Computed values

Compound  Symmetry  System  Theory  Remark  Decrease in the lattice contribution to the thermal conductivity at room temperature [%]  300 K thermal resistivity rise due to defects [m K/kW]
cubic GaAs  -  arsenic-site bismuth (Bi_{As}), neutral, 1e20 defects/cm³  r2SCAN + T-matrix and Boltzmann transport  this method missed its lab check  44  18
4H-SiC  P63mc  Be on C's site, 4H polytype, quasi-cubic (k) C site, charge +4, Be relaxed off the site, like an interstitial beside a vacancy, no free-carrier scattering, 1e20 defects/cm³, averaged over directions  r2SCAN + T-matrix and Boltzmann transport  this method missed its lab check on dopants that give free carriers; the defect's scattering is probably a little low  56  2.9
wurtzite AlN  P63mc  Ga on Al's site, neutral, 1e20 defects/cm³, averaged over directions  r2SCAN + T-matrix and Boltzmann transport  this method missed its lab check  47  2.5
cubic diamond (C)  -  substitutional vanadium, charge -1, 2 unpaired electrons, no free-carrier scattering, 1e20 defects/cm³  r2SCAN + T-matrix and Boltzmann transport  this method missed its lab check on dopants that give free carriers; leaves out scattering by the defect's spin or reorientation  77  1.4
wurtzite GaN  P6_3mc, No. 186  gallium-site zinc (Zn_{Ga}), charge -1, no free-carrier scattering, 1e20 defects/cm³, averaged over directions  HSE06 (partly with r2SCAN force constants) + T-matrix and Boltzmann transport  the same calculation in r2SCAN missed its lab check on dopants that give free carriers; the defect's scattering is probably a little low  20  1.1
alpha-Al2O3  -  oxygen-site bromine (Br_{O}), charge +1, no free-carrier scattering, 1e20 defects/cm³, averaged over directions  HSE06 (partly with r2SCAN force constants) + T-matrix and Boltzmann transport  the same calculation in r2SCAN missed its lab check on dopants that give free carriers; the defect's scattering is probably a little low  27  9.7
ZnInGaO4  R3m, No. 160  indium-site gold (Au_{In}), ordered model, charge +2, no free-carrier scattering, 1e20 defects/cm³, averaged over directions  PBEsol (partly with r2SCAN force constants) + T-matrix and Boltzmann transport  the same calculation in r2SCAN missed its lab check on dopants that give free carriers; the defect's scattering is probably a little low; the change in the bonds probably reaches beyond the atoms calculated; the real, disordered material conducts heat much less well; probably a little high, from the phonon mesh  16  7.9
β-Ga2O3  C2/m, No. 12  interstitial lithium (Li_{i}), charge +1, no free-carrier scattering, 1e20 defects/cm³, averaged over directions  HSE06 (partly with r2SCAN force constants) + T-matrix and Boltzmann transport  the same calculation in r2SCAN missed its lab check on dopants that give free carriers; the defect's scattering is probably a little low; probably a little high, from the phonon mesh  11  7.5